formula & space group & theory & result \\
\hline
SnMn$_5$Cl$_{12}$ & No. 12 & HSE06 & largest sphere-integrated Mn moment magnitude 4.53 μ_B \\
Cu$_3$K$_4$F$_{10}$ & No. 139 & HSE06 & largest sphere-integrated Cu moment magnitude 0.87 μ_B \\
KCu2SnF8 & P-1 & HSE06 & largest sphere-integrated Cu moment magnitude 0.43 μ_B \\
CaCoRhGe2 & I-4m2 & HSE06 & largest sphere-integrated Co moment magnitude 1.63 μ_B \\
Li4NiSeO6 & C2 & HSE06 & largest sphere-integrated Ni moment magnitude 1.69 μ_B \\
NbTlRbBr$_6$ & No. 15 & HSE06 & largest sphere-integrated Nb moment magnitude 0.70 μ_B \\
Na2MgMn2O6 & C2/m & HSE06 & largest sphere-integrated Mn moment magnitude 2.68 μ_B \\
Ag$_7$SiF$_{12}$ & No. 148 & HSE06 & largest sphere-integrated Ag moment magnitude 0.11 μ_B \\
Ca$_3$AgC$_4$O$_{12}$ & No. 5 & HSE06 & largest sphere-integrated Ag moment magnitude 0.36 μ_B; largest sphere-integrated O moment magnitude 0.11 μ_B \\
Ba2PdRhO6 & C2/m & HSE06 & largest sphere-integrated Rh moment magnitude 0.96 μ_B; largest sphere-integrated O moment magnitude 0.14 μ_B \\
RbNaUBr6 & P-31c & HSE06 & largest sphere-integrated U moment magnitude 1.94 μ_B \\
NbMnCa$_2$O$_6$ & No. 14 & HSE06 & largest sphere-integrated Mn moment magnitude 3.29 μ_B \\
Mo$_{10}$Tl$_3$O$_{30}$ & No. 12 & HSE06 & largest sphere-integrated Mo moment magnitude 0.17 μ_B \\
Fe$_4$O$_5$F$_3$ & No. 2 & HSE06 & largest sphere-integrated Fe moment magnitude 4.07 μ_B; largest sphere-integrated O moment magnitude 0.19 μ_B \\
Hg$_2$CuTlF$_8$ & No. 2 & HSE06 & largest sphere-integrated Cu moment magnitude 0.81 μ_B; largest sphere-integrated Tl moment magnitude 0.16 μ_B \\
CoVP$_2$O$_8$ & No. 11 & HSE06 & largest sphere-integrated Co moment magnitude 2.60 μ_B; largest sphere-integrated V moment magnitude 0.78 μ_B \\